| crystal | symmetry | case | theory | shortest oxygen-iridium distance [Å] | off-center displacement of O [Å] |
|---|---|---|---|---|---|
| Ir | Fm-3m | F-O pair (both atoms off-center substitutionals on Ir sites), 108-site supercell, 2.22 Å apart, on lattice sites 2.72 Å apart, sharing no host neighbours, F beside 3 Ir, O beside 2 Ir | r²SCAN | 1.92 | 1.20 |